FeCo$_7$Pd$_4$ intermetallic (space group P3m1) by DFT (PBEsol) → lattice constant a 2.598 Å, lattice constant c 24.80 Å
Sr4PbO6 (space group R-3c) by r2SCAN meta-GGA → median energy of the optical transitions 8.140 eV
LaIr$_2$Al$_3$ intermetallic (space group Cmcm) by r2SCAN+SOC → density of states within about 0.4 eV of the Fermi level 0.445 states/eV per atom
SrSnP$_2$O$_8$ (space group P$\bar{3}$), neutral oxygen-site vacancy (2-fold site), 36-atom cell, from the pure elements by SevenNet-0 (machine-learned potential) → formation energy 4.3 eV
Y$_3$Sc$_3$RhPbSi (space group P$\bar{6}$) by PET-OMAD-S (machine-learned potential) → bulk modulus 69 GPa
YScTa2O8 (space group C2), S substituting for O (site 4 of 4), 1 in 16 by DFT (PBEsol) → theoretical widest gap near the Fermi level 2.804 eV, theoretical gap between filled and empty levels 2.804 eV
TaCu intermetallic (space group P4/nmm), (100) surface, 11.1 Å film by r2SCAN+SOC → work function 4.2 eV
hcp Al (space group P6$_3$/mmc) by AM05 → density of states within about 0.4 eV of the Fermi level 0.435 states/eV per atom